[PBE] Lu5Ir3 (P63/mcm): net magnetic moment = 0.00 μB/atom